Calculated properties

crystal & space group & method & net spin moment [μ_B/atom] \\
\hline
Ca3SnH2 & Cmcm & r2SCAN & 0.00 \\
orthorhombic strontium fluoride & - & r2SCAN & 0.00 \\
In4SnTeBr4 & Immm & HSEsol & 0.00 \\
L12 CdPt$_3$ & - & r2SCAN & 0.00 \\
tetragonal V$_2$Ti$_2$O$_9$ & I4/m, #87 & r2SCAN & 0.00 \\
cubic Fe$_3$Ge$_4$As$_3$ & Im-3m, #229 & r2SCAN & 0.00 \\
tetragonal Ga$_4$Ni$_8$FeLa & I4/mcm, #140 & r2SCAN & 0.00 \\
tetragonal Fe$_3$MnSrAs$_3$ & P4/nmm, #129 & PBE & 0.00 \\